DFT results

Formula	Functional	Remark	ΔE_ads from the free atom (negative = exothermic) [eV]
single copper adatom on ruthenium (0001) subjected to 3% in-plane biaxial compression	GGA-PBEsol	the same calculation in r2SCAN+rVV10 missed its lab check on metal adatoms	-3.547
isolated Cu adatom on Cu(100) with 0.25 ML of Ir substituted into the surface layer	GGA-PBEsol	the same calculation in r2SCAN+rVV10 missed its lab check on metal adatoms; the adatom is partly embedded, or the surface buckles under it; the added element's arrangement is assumed	-3.895
single W adatom on W(110) under 1.5% biaxial tensile strain	r2SCAN+rVV10	this method missed its lab check on metal adatoms	-7.074